Computed values

| Formula | Space group | System | Functional | Result | measured |
|---|---|---|---|---|---|
| Cu2Ba3Li4Ge2SiS12 | C2 | P dopant on a S site | r2SCAN, against HSE06's band edges | defect's donor level, below the conduction-band bottom 2.72 eV; defect's acceptor level, above the valence-band top 1.53 eV; defect's deepest level, from the nearer band edge 1.53 eV; defect's classical barrier to capture 1.34 eV | - |
| K2NbF7 | P21/c | - | DFT-r2SCAN | bulk modulus 28 GPa | - |
| BiMg3Al5Te9 | P1 | - | r2SCAN+rVV10 | volume 32.3 Å³ per atom | - |
| Bi3InS6 (bismuth indium sulfide) | P21/m | - | r2SCAN+rVV10 | net moment 0.00 μB per atom | - |
| theta-Al2O3 | C2/m | ion: Cu, by: interstitial, directions: 1 | r2SCAN (on a learned potential's structures, which DFT didn't relax again where its forces were small, with any size correction from that potential's own relaxations) | migration barrier for interstitial Cu along the easiest path 0.03 eV | - |
| In4AsP3 | Amm2 | - | HSE06 with spin-orbit coupling | calculated band gap 1.05 eV | - |
| chalcopyrite BeSiAs2 | I-42d | - | DFT-r2SCAN | static permittivity that screens a point charge 10.6 | - |
| BiSnI5 (bismuth tin iodide) | C2/m | - | r2SCAN+rVV10 | shear modulus 6 GPa; Young's modulus 16 GPa | - |
| LiTaO2 (lithium tantalum oxide) | Cm | - | r2SCANh | calculated band gap 1.22 eV | - |
| NaMn5Ir4As (sodium manganese iridium arsenide) | P4/nmm | - | DFT-r2SCAN | density 11.42 g/cm³; energy above competing phases 21 meV/atom; cohesive energy 4.92 eV/atom; states at Fermi level 0.38 per eV per atom | - |
| LuBiB2O6 | R-3 | neutral missing O atom, under oxygen-rich conditions | DFT-r2SCAN | defect formation energy 5.84 eV | - |
| PdW2N3 (palladium tungsten nitride) | P-6m2 | - | DFT-r2SCAN | energy of formation -0.40 eV per atom | - |
| LiSr2CuAs2 (lithium strontium copper arsenide) | Pmmn | (012) surface plane | r2SCAN+rVV10 | surface energy 0.88 J/m² | - |
| HfZnGa5P7 (hafnium zinc gallium phosphide) | C222 | - | DFT-r2SCAN | net moment 0.00 μB per atom | - |
| BiAlSn6O16 (bismuth aluminum tin oxide) | P2 | - | DFT-r2SCAN | volume 11.7 Å³ per atom | - |
| FeZnSi2N4 | P21 | - | DFT-r2SCAN | energy of formation -0.84 eV per atom | - |
| MgSi2B12 | Cmc21 | - | derived from HSE06, and from the study of doping limits (r2SCAN, against HSE06's band edges) | span between the two doping limits 0.72 eV | - |
| Sn2Cd3TeI4Br4 | P-3m1 | - | G0W0 with spin-orbit coupling | calculated band gap 2.09 eV | - |
| AgMnSn6O16 (silver manganese tin oxide) | Pmmm | - | DFT-r2SCAN | density 6.66 g/cm³; energy above competing phases 102 meV/atom; cohesive energy 4.53 eV/atom; states at Fermi level 0.11 per eV per atom | - |
| Sr2PbO4-type SnCd2O4 | - | - | DFT-r2SCAN | net moment 0.00 μB per atom | - |
| GeTeS | P21/c | - | r2SCAN+rVV10 | density 4.32 g/cm³; energy above competing phases 42 meV/atom; cohesive energy 3.39 eV/atom | GeTeS (α): density = 5.1 g/cm³ |
| SrSc2RuGe (strontium scandium ruthenium germanide) | P4/nmm | - | DFT-r2SCAN | calculated band gap 0.00 eV | - |
| YAl3Te6 (yttrium aluminum telluride) | P2/m | - | DFT-HSE06 | calculated band gap 1.46 eV | - |
| Zr6Sc2Mg2C3N7 | Cmmm | - | DFT-r2SCAN | energy of formation -1.57 eV per atom | - |